Computed values

Compound  Symmetry  System  Functional  Electron affinity [eV]
Pb2O3  P21/c  (001) surface, 10.8 Å film  DFT (PBEsol)  4.7
ScInS<sub>3</sub>  P2<sub>1</sub>/m, #11  2D slab, 2L  rVV10  4.9